When Al2AgCuS3Te (space group #1) is calculated with LDA, the mixing energy relative to Cu2Al2S3Te and Ag2Al2S3Te in the C2 structure is 7.346 meV/atom.